First-principles data

With DFT-r2SCAN, we obtain for nitrogen substituting for oxygen near the interface of amorphous HfO2 on amorphous InGa3Zn2O8 (in the amorphous InGa3Zn2O8, 6.4 Å away from interface 1) (remark: one site in one model; shallow levels aren't counted) a most stable defect charge state with the Fermi energy at the amorphous InGa3Zn2O8 valence-band edge of 1 e and a stable charge state at the CBM of amorphous InGa3Zn2O8 of -1 e.
Calculations on an O vacancy with added 2 H near the interface of amorphous Al2O3 on amorphous InGa3Zn2O8 (4.9 Å into the amorphous InGa3Zn2O8 from interface 1) with HISS (remark: one site in one model; shallow levels aren't counted; the passivant doesn't stay bonded at the defect; a nearby site is lower; a lower state of another sort isn't counted; includes a wider rearrangement of the stack) yield a most stable defect charge state with the Fermi energy at the amorphous InGa3Zn2O8 valence-band edge of 4 e and a stable charge state at the CBM of amorphous InGa3Zn2O8 of 2 e.